First-principles data

## Mo-terminated SrMoO<sub>3</sub>(001) with a Bi(0001) overlayer
r2SCAN+rVV10 results
work of separation: 0.95 J/m²
work of adhesion (at most twice the metal's surface energy): 0.62 J/m²
contact angle: 0 degrees
spacing: 2.78 Å